Simulation summary

According to PBEsol, Pd8Mn [I4/mmm] (no spin) has a cell volume per atom of 14.1 Å^3/atom.